{"compound": "Cr2 Fe1 O6 Ti1", "space_group": "P1", "method": "r2SCAN+U", "μ_Fe [μ_B]": -3.34}